Simulation summary

Formula  Space group  Case  Method  Remark  Formation energy [eV]
B2 AlRh  Pm-3m  neutral Al-on-Rh antisite, 32-atom cell, Rh-rich  PBEsol  -  4.98
Ga3AlP3As  P3m1  neutral missing Ga atom (next to 3 As and 1 P), 32-site supercell, all Δμ = 0 relative to the elemental phases  r2SCAN  doubtful  3.60
HfWN2  P-6m2  neutral interstitial B atom, 32-site supercell, all Δμ = 0 relative to the elemental phases  AM05  doubtful: it includes the strain energy of another functional's geometry  0.91
Cd2SeTe  P2  neutral Se vacancy (site 2 of 2), 24-atom cell, from the pure elements  r2SCAN  -  3.11
Hg4TeS3  P-43m  neutral missing S atom, 32-site supercell, all Δμ = 0 relative to the elemental phases  PET-MAD-S 1.6 (machine-learned potential)  -  0.99
Ge9Si7  Pm  neutral Ge vacancy (site 5 of 9), 32-atom cell, Ge-rich  MACE-MPA-0 (machine-learned potential)  -  1.91
TaSiC2  P3m1  neutral H interstitial, 36-atom cell, from the pure elements  PBEsol  -  0.72
calcium chloride  Fm-3m  neutral missing Cl atom, Cl-rich case, periodic cell with 24 atoms  LAK  doubtful: it includes the strain energy of another functional's geometry  4.77
TaNbW2Se8  Pmm2  neutral missing Se atom (site 4 of 4), 24-site supercell, all Δμ = 0 relative to the elemental phases  LDA  doubtful: it includes the strain energy of another functional's geometry  3.77
LaAl2Ge2  P-3m1  neutral Ge-on-Al antisite, in-plane strain: -1.5% biaxial, plane: (0001), cell size: 45 atoms, μ_i = μ_i(pure element)  PBEsol  -  0.69
GeSi3C3Sn  P3m1  neutral Ge-on-Si antisite (site 3 of 3), 32-site supercell, all Δμ = 0 relative to the elemental phases  PBE  doubtful: it includes the strain energy of another functional's geometry  1.07
Mg3ZnO4  C2/m  neutral Zn-on-Mg antisite (site 1 of 2), 32-site supercell, all Δμ = 0 relative to the elemental phases  PBEsol  -  2.87
Pb2SSe  R-3m  neutral Se-on-Pb antisite, 28-site supercell, all Δμ = 0 relative to the elemental phases  WC  doubtful: it includes the strain energy of another functional's geometry  2.00
HgCdSeTe  Pmm2  neutral Se vacancy, 32-atom cell, from the pure elements  PET-OMAD-S (machine-learned potential)  -  1.68
GeSiO4  P21/c  neutral missing Ge atom, 36-site supercell, all Δμ = 0 relative to the elemental phases  PET-OMat-S (machine-learned potential)  -  10.62
InGa5As2Sb4  P3m1  neutral Sb vacancy (site 4 of 4), 36-atom cell, from the pure elements  PBEsol  doubtful  2.53